Task: estimate the DFT-PBEsol result for the Sb atom occupying an interfacial Si site in the NiSi<sub>2</sub>(111)/3C-SiC(111) coincidence structure (both slabs Si-terminated) (A = 1.13 nm² per solute, coincidence lattice of 9:13 surface meshes, azimuthal rotation 13.9°, SiC strained by 2.9% and 2.9%) (remark: the same calculation in r2SCAN missed its lab check; an idealized interface, with no sites tried inside the SiC; the conductor would break within itself first).
Answer: ΔW<sub>sep</sub> per solute atom (Rice-Wang), solute on the NiSi<sub>2</sub> fracture surface, negative for embrittlement -1.41 eV

Q: What does DFT-PBEsol give for W at the Cu(111)/TaN(0001) coincidence interface with Ta-terminated WC-type TaN (A = 0.66 nm² per solute, coincidence lattice of 4:3 surface meshes, azimuthal rotation 30°, TaN strained by -0.6% and -0.6%) (remark: the same calculation in r2SCAN missed its lab check; an idealized interface, with no sites tried inside the TaN; the conductor would break within itself first)?
A: The ΔW<sub>sep</sub> per solute atom (Rice-Wang), solute on the TaN fracture surface, negative for embrittlement is 1.18 eV.

Q: What does DFT (r2SCAN) give for Zr substituting for Hf at the (-111) twin boundary in monoclinic HfO2 (charge 0, one solute atom per 1.32 nm²) (remark: not checked against measurements)?
A: The Δ(2γ_int) per solute atom in the Rice-Wang model, solute at its most stable site on either fracture surface (negative = embrittling) is -0.01 eV, the solute-induced change in work of separation, with the solute at its most stable site on either fracture surface is 0.00 J/m² and the FS segregation energy of the solute from a substitutional site in bulk HfO<sub>2</sub>, minimum-energy site on either fracture surface (negative = bound) is -0.12 eV.

Task: estimate the RPBE result for Zn at the Σ13 (510)[001] symmetric tilt grain boundary in fcc Cu (one solute atom per 0.98 nm²) (remark: only its sign in r2SCAN was checked against measurements).
Answer: Rice-Wang embrittlement energy per solute atom, signed negative for embrittlers and positive for cohesion enhancers, solute not redistributed after cleavage -0.02 eV

Q: What does DFT-PBEsol give for P substituting for Sc at the coincidence interface of Al3Sc(111) with Ru(0001) (one solute atom per 0.87 nm², matched at 3:13 surface cells, rotated by 16.1°, Ru strained by 2.7% and 2.7%) (remark: the same calculation in r2SCAN missed its lab check; an idealized interface, with no sites tried inside the Ru; the conductor would break within itself first)?
A: The ΔW<sub>sep</sub> per solute atom (Rice-Wang), solute on the Al<sub>3</sub>Sc fracture surface, negative for embrittlement is 0.85 eV.

Q: What does RPBE give for Mn on an Al site at the Σ9 (221)[1-10] symmetric tilt grain boundary of CsCl-structured NiAl (solute concentration at the boundary of 1 atom/0.74 nm²) (remark: not checked against measurements; the cut leaves faces that lie above the crystal's plain ones)?
A: The Δ(2γ_int) per solute atom in the Rice-Wang model, solute at its most stable site on either fracture surface (negative = embrittling) is -0.02 eV.

Q: What does DFT-PBEsol give for gallium at the coincidence-lattice interface of copper (111) with the nitrogen-terminated (111) face of TiN (A = 0.66 nm² per solute, coincidence lattice of 4:3 surface meshes, azimuthal rotation 30°, TiN strained by -2.4% and -2.4%) (remark: the same calculation in r2SCAN missed its lab check; an idealized interface, with no sites tried inside the TiN)?
A: The ΔW<sub>sep</sub> per solute atom (Rice-Wang), solute on the TiN fracture surface, negative for embrittlement is -0.91 eV.

Task: estimate the RPBE result for Cl replacing Si at the coincidence-lattice interface between Si-terminated NiSi<sub>2</sub>(111) and Ta-terminated TaN(0001) in the WC structure (A = 0.88 nm² per solute, coincidence lattice of 7:12 surface meshes, azimuthal rotation 10.9°, TaN strained by -1% and -1%) (remark: the same calculation in r2SCAN missed its lab check; an idealized interface, with no sites tried inside the TaN; the conductor would break within itself first).
Answer: ΔW<sub>sep</sub> per solute atom (Rice-Wang), solute on the NiSi<sub>2</sub> fracture surface, negative for embrittlement -1.95 eV

Q: What does RPBE give for Zn_Ru at the Σ3 (111)[1-10] STGB in CsCl-type RuAl (solute concentration at the boundary of 1 atom/0.62 nm²) (remark: not checked against measurements; a lower, rearranged form isn't counted; the fracture surfaces are metastable)?
A: The Δ(2γ_int) per solute atom in the Rice-Wang model, solute at its most stable site on either fracture surface (negative = embrittling) is -1.77 eV.

Task: estimate the DFT-PBEsol result for Sb at the (10-12)[1-210] symmetric tilt grain boundary of hcp Ru (solute concentration at the boundary of 1 atom/0.69 nm²) (remark: only its sign in r2SCAN was checked against measurements).
Answer: Rice-Wang embrittlement energy per solute atom, signed negative for embrittlers and positive for cohesion enhancers, solute not redistributed after cleavage -1.00 eV

Task: estimate the r2SCAN+rVV10 result for Ti substituting for Al at the coincidence interface of Al-terminated θ-CuAl2(001) with two sheets of graphene (1.08 nm² per solute atom, 3:20 coincidence of surface unit cells, 15° in-plane rotation, strain in graphene of 3.5% and -0.4%) (remark: the same calculation in r2SCAN missed its lab check; an idealized interface, with no sites tried inside the graphene).
Answer: ΔW<sub>sep</sub> per solute atom (Rice-Wang), solute on the CuAl<sub>2</sub> fracture surface, negative for embrittlement -0.02 eV and solute-induced change in the work of separation per unit area, with the solute left on the CuAl<sub>2</sub> fracture surface 0.00 J/m²

Q: What does RPBE give for C11b MoSi<sub>2</sub> with Mn substituted on Si sites at the (103)[010] symmetric tilt grain boundary (solute concentration at the boundary of 1 atom/0.99 nm²) (remark: not checked against measurements)?
A: The Δ(2γ_int) per solute atom in the Rice-Wang model, solute at its most stable site on either fracture surface (negative = embrittling) is 0.58 eV.

Task: estimate the DFT (r2SCAN) result for Y at the Σ17 (530)/[001] STGB of body-centered cubic Mo (solute concentration at the boundary of 1 atom/0.87 nm²) (remark: only its sign was checked against measurements).
Answer: Rice-Wang embrittlement energy per solute atom, signed negative for embrittlers and positive for cohesion enhancers, solute not redistributed after cleavage -1.21 eV and change in work of separation per area, solute retained at the site exposed by cleavage -0.22 J/m²

Task: estimate the DFT-PBEsol result for interstitial F at the coincidence interface of Al3Sc(111) with Si-terminated 3C-SiC(111) (A = 1.16 nm² per solute, coincidence lattice of 4:13 surface meshes, azimuthal rotation 13.9°, SiC strained by 4.1% and 4.1%) (remark: the same calculation in r2SCAN missed its lab check; an idealized interface, with no sites tried inside the SiC; the conductor would break within itself first; includes a transfer of charge that parted faces wouldn't have).
Answer: ΔW<sub>sep</sub> per solute atom (Rice-Wang), solute on the SiC fracture surface, negative for embrittlement -2.75 eV

Q: What does DFT-PBEsol give for Nb at the Σ5 (310)[001] symmetric tilt grain boundary in fcc Ir (one solute atom per 0.94 nm²) (remark: only its sign in r2SCAN was checked against measurements)?
A: The Δ(2γ_int) per solute atom in the Rice-Wang model, solute at its most stable site on either fracture surface (negative = embrittling) is 0.05 eV.

Q: What does DFT (r2SCAN) give for Si-site Co at the commensurate tetragonal MoSi<sub>2</sub>(110)/TiN(111) heterointerface, Ti-terminated on the TiN side (A = 0.71 nm² per solute, coincidence lattice of 4:9 surface meshes, azimuthal rotation 0.1°, TiN strained by 0.9% and 0.6%) (remark: this method missed its lab check; an idealized interface, with no sites tried inside the TiN; the conductor would break within itself first)?
A: The ΔW<sub>sep</sub> per solute atom (Rice-Wang), solute on the TiN fracture surface, negative for embrittlement is 0.76 eV and the solute-induced change in the work of separation per unit area, with the solute left on the TiN fracture surface is 0.17 J/m².

Q: What does RPBE give for Si substituting for Al at the coincidence interface of Al-terminated θ-CuAl2(001) with Ti(0001) (one solute per 1.08 nm² of interface, lattice-matched at 3:15 surface cells with a 15° twist, mismatch strain of 0.1% and -3.6% taken up by Ti) (remark: the same calculation in r2SCAN missed its lab check; an idealized interface, with no sites tried inside the Ti; the partner has distorted; may depend strongly on the coverage; the interface was relaxed in a higher electronic state; the fracture surfaces are metastable; the conductor would break within itself first)?
A: The ΔW<sub>sep</sub> per solute atom (Rice-Wang), solute on the CuAl<sub>2</sub> fracture surface, negative for embrittlement is 0.48 eV.

Task: estimate the DFT (r2SCAN) result for Ni-site Ti at the Σ11 symmetric tilt grain boundary with (113) boundary plane and [1-10] tilt axis in fluorite NiSi<sub>2</sub> (solute concentration at the boundary of 1 atom/0.72 nm²) (remark: not checked against measurements; the cut leaves faces that lie above the crystal's plain ones).
Answer: Rice-Wang embrittlement energy per solute atom, signed negative for embrittlers and positive for cohesion enhancers, solute not redistributed after cleavage -0.18 eV, change in work of separation per area, solute retained at the site exposed by cleavage -0.04 J/m² and free-surface segregation energy from its most stable form, off the lattice sites beside an empty Ni site, in bulk NiSi2 (negative if bound) (solute left where the cleavage finds it) -1.14 eV

Q: What does DFT (r2SCAN) give for Cu-doped Σ5 (310)[001] symmetric tilt grain boundary of bcc W (solute concentration at the boundary of 1 atom/0.79 nm²) (remark: only its sign was checked against measurements)?
A: The Δ(2γ_int) per solute atom in the Rice-Wang model, solute at its most stable site on either fracture surface (negative = embrittling) is -1.50 eV and the solute-induced change in work of separation, with the solute at its most stable site on either fracture surface is -0.30 J/m².

Q: What does DFT-PBEsol give for Ta-for-Al substitution at the Σ5 (310)[001] symmetric tilt grain boundary in IrAl of CsCl type (solute concentration at the boundary of 1 atom/0.85 nm²) (remark: not checked against measurements)?
A: The Δ(2γ_int) per solute atom in the Rice-Wang model, solute at its most stable site on either fracture surface (negative = embrittling) is -0.02 eV.

Q: What does RPBE give for Sb in place of Si at the coincidence heterointerface of tetragonal MoSi<sub>2</sub>(110) and O-terminated trigonal α-quartz SiO<sub>2</sub>(0001) (A = 1.59 nm² per solute, coincidence lattice of 9:7 surface meshes, azimuthal rotation 19°, SiO<sub>2</sub> strained by 4.4% and 4%) (remark: the same calculation in r2SCAN missed its lab check; an idealized interface, with no sites tried inside the SiO2; the partner has distorted; the conductor would break within itself first; the fracture surfaces are metastable; the bare oxygen-rich face may have a lower form)?
A: The ΔW<sub>sep</sub> per solute atom (Rice-Wang), solute on the MoSi<sub>2</sub> fracture surface, negative for embrittlement is -1.64 eV.

Task: estimate the DFT (r2SCAN) result for Al at the coincidence interface of Rh(111) with TiN(001) (one solute atom per 1.00 nm², matched at 16:11 surface cells, rotated by 4.3°, TiN strained by 2.4% and -0.8%) (remark: this method missed its lab check; an idealized interface, with no sites tried inside the TiN; the host has moments that may be an artifact).
Answer: ΔW<sub>sep</sub> per solute atom (Rice-Wang), solute on the TiN fracture surface, negative for embrittlement 3.19 eV and solute-induced change in the work of separation per unit area, with the solute left on the TiN fracture surface 0.51 J/m²

Q: What does DFT (r2SCAN) give for Mg impurity at the fcc-Al Σ13(510)[001] STGB (solute concentration at the boundary of 1 atom/1.22 nm²) (remark: only its sign was checked against measurements)?
A: The Rice-Wang embrittlement energy per solute atom, signed negative for embrittlers and positive for cohesion enhancers, solute not redistributed after cleavage is 0.31 eV and the change in work of separation per area, solute retained at the site exposed by cleavage is 0.04 J/m².

Q: What does DFT (r2SCAN) give for Na segregant at the coincidence interface between Cu(111) and β-Si<sub>3</sub>N<sub>4</sub>(0001) (A = 0.50 nm² per solute, coincidence lattice of 9:1 surface meshes, azimuthal rotation 0°, Si<sub>3</sub>N<sub>4</sub> strained by -0.3% and -0.3%) (remark: this method missed its lab check; an idealized interface, with no sites tried inside the Si3N4; may not be fully relaxed; the conductor would break within itself first; the fracture surfaces are metastable)?
A: The Rice-Wang change in cleavage work per impurity atom (negative when embrittling), impurity left on the Cu side of the cleaved interface is -1.59 eV and the W<sub>sep</sub>(segregated) − W<sub>sep</sub>(clean), solute on the Cu free surface is -0.51 J/m².

Task: estimate the DFT-PBEsol result for Hf at the coincidence interface of Cu(111) with Si-terminated 3C-SiC(111) (one solute atom per 0.72 nm², matched at 13:9 surface cells, rotated by 13.9°, SiC strained by -1.4% and -1.4%) (remark: the same calculation in r2SCAN missed its lab check; an idealized interface, with no sites tried inside the SiC; the conductor would break within itself first; includes a transfer of charge that parted faces wouldn't have).
Answer: ΔW<sub>sep</sub> per solute atom (Rice-Wang), solute on the SiC fracture surface, negative for embrittlement 0.68 eV

Task: estimate the RPBE result for Al segregated to the coincidence interface between Ru(0001) and O-terminated alpha-quartz SiO<sub>2</sub>(0001) (A = 0.82 nm² per solute, coincidence lattice of 13:4 surface meshes, azimuthal rotation 13.9°, SiO<sub>2</sub> strained by -0.9% and -0.9%) (remark: the same calculation in r2SCAN missed its lab check; an idealized interface, with no sites tried inside the SiO2; may depend strongly on the coverage; the fracture surfaces are metastable; the bare oxygen-rich face may have a lower form).
Answer: Rice-Wang change in cleavage work per impurity atom (negative when embrittling), impurity left on the Ru side of the cleaved interface 1.46 eV

Q: What does DFT-PBEsol give for Sc at the coincidence interface of Mo(110) with N-terminated TiN(111) (one solute atom per 0.98 nm², matched at 14:13 surface cells, rotated by 0.8°, TiN strained by 0.2% and -2.7%) (remark: the same calculation in r2SCAN missed its lab check; an idealized interface, with no sites tried inside the TiN; the fracture surfaces are metastable)?
A: The Rice-Wang change in cleavage work per impurity atom (negative when embrittling), impurity left on the Mo side of the cleaved interface is 0.20 eV.

Q: What does DFT (r2SCAN) give for Ni at the coincidence interface of Ru(0001) with N-terminated TiN(111) (one solute atom per 1.01 nm², matched at 16:13 surface cells, rotated by 13.9°, TiN strained by 0.3% and 0.3%) (remark: this method missed its lab check; an idealized interface, with no sites tried inside the TiN)?
A: The ΔW<sub>sep</sub> per solute atom (Rice-Wang), solute on the TiN fracture surface, negative for embrittlement is 0.00 eV and the solute-induced change in the work of separation per unit area, with the solute left on the TiN fracture surface is 0.00 J/m².

Q: What does DFT (r2SCAN) give for Ti-site Mg at the (131) twin boundary in the C54 phase of TiSi<sub>2</sub> (one solute per 0.73 nm² of boundary, lattice parameters ordered a < b < c) (remark: not checked against measurements; may depend strongly on the coverage)?
A: The Δ(2γ_int) per solute atom in the Rice-Wang model, solute at its most stable site on either fracture surface (negative = embrittling) is -1.80 eV, the solute-induced change in work of separation, with the solute at its most stable site on either fracture surface is -0.39 J/m² and the FS segregation energy of the solute from a substitutional site in bulk TiSi<sub>2</sub>, minimum-energy site on either fracture surface (negative = bound) is -2.30 eV.

Task: estimate the DFT-PBEsol result for Mg at the coherent interface of Rh(111) with Ru(0001) (one solute atom per 0.75 nm², matched at 1:1 surface cells, rotated by 0°, Ru strained by -0.6% and -0.6%) (remark: the same calculation in r2SCAN missed its lab check; an idealized interface, with no sites tried inside the Ru; the conductor would break within itself first).
Answer: Rice-Wang change in cleavage work per impurity atom (negative when embrittling), impurity left on the Rh side of the cleaved interface -0.78 eV

Q: What does DFT (r2SCAN) give for interstitial O at the (110) twin boundary in MnP-type NiSi (one solute atom per 0.68 nm²) (remark: not checked against measurements; may depend strongly on the coverage; the fracture surfaces are metastable)?
A: The Δ(2γ_int) per solute atom in the Rice-Wang model, solute at its most stable site on either fracture surface (negative = embrittling) is -3.35 eV, the solute-induced change in work of separation, with the solute at its most stable site on either fracture surface is -0.79 J/m² and the free-surface segregation energy from its most stable form, which pushes one Ni off its site into an interstice, in bulk NiSi (negative if bound) (solute at its most stable site on either fracture surface) is -4.11 eV.

Q: What does DFT (r2SCAN) give for Mg at the coincidence-site interface formed by Mo(110) and 3C-SiC(111) with Si termination (A = 0.84 nm² per solute, coincidence lattice of 6:5 surface meshes, azimuthal rotation 19.5°, SiC strained by 2.3% and 0.2%) (remark: this method missed its lab check; an idealized interface, with no sites tried inside the SiC; includes a transfer of charge that parted faces wouldn't have)?
A: The ΔW<sub>sep</sub> per solute atom (Rice-Wang), solute on the SiC fracture surface, negative for embrittlement is -1.04 eV and the solute-induced change in the work of separation per unit area, with the solute left on the SiC fracture surface is -0.20 J/m².